Computed values

Formula  Symmetry  Case  Theory  Remark  Result
BeCd2O3  Cmc21  (100)-oriented surface, O termination above Cd, from the bulk band edges  hybrid DFT (HSE06)  -  EA 4.13 eV
wurtzite ZnO  P63mc  Cr on Zn's site  r2SCAN with HSE06 band edges  further charges may be stable  number of unpaired electrons per defect of charge +2 2; number of unpaired electrons per defect of charge +1 3
La4MgIr  F-43m  neutral Mg vacancy, Mg-rich  DFT (r2SCAN)  -  formation energy before geometry optimization 1.47 eV; change in net magnetic moment 0.0 μ_B
TaS2 (tantalum disulfide)  R3m  -  r2SCAN+rVV10  -  area-normalized exfoliation energy 21.8 meV/Å^2; exfoliation energy per atom 69 meV atom⁻¹; single-layer ionization energy (IE) 6.13 eV
Mg3TeO6  R-3  O vacancy, site 18f at 0.03 0.2 0.4  r2SCAN with HSE06 band edges  further charges may be stable  ZPL for capture of a valence-band hole (initial charge state 0) 2.58 eV; lattice relaxation energy for hole capture by the 0 charge state 1.22 eV; average vibrational quantum for hole capture by a center of charge 0 54 meV; HR factor S, lower limit (h⁺ capture, charge state 0) 22.4; classical barrier ΔEb for non-radiative hole capture in the 0 charge state 0.38 eV; PL band maximum ħω_max for radiative capture of a VBM hole in charge state 0 1.37 eV
3C-SiC  F-43m  interstitial Zn  r2SCAN with HSE06 band edges  further charges may be stable  (2+/+) thermodynamic transition level above the valence band edge 2.06 eV; (2+/+) thermodynamic transition level below the conduction band edge 0.17 eV; (+/0) thermodynamic transition level below the conduction band edge 0.04 eV
CsOH·2H2O  Pca21  Li interstitial defect, Δμ at the growth limit of lowest defect ΔHf  r2SCAN with HSE06 band edges  further charges may be stable  E_form at the VBM (q = +1) -2.29 eV; E_form at the VBM (q = 0) 2.53 eV
Mg3S2Se  Immm  N-on-Se substitution  r2SCAN with HSE06 band edges  further charges may be stable  ZPL position for electron capture by a center of charge 0 2.62 eV; lattice relaxation energy for electron capture by the 0 charge state 1.09 eV; mean phonon energy ħω for electron capture at q = 0 33 meV; lower limit on the Huang–Rhys factor for electron capture by a center of charge 0 33.1; classical nonradiative multiphonon (NMP) barrier for electron capture in charge state 0 0.54 eV; photoluminescence peak energy for radiative recombination of a conduction-band electron with the defect in charge state 0 1.53 eV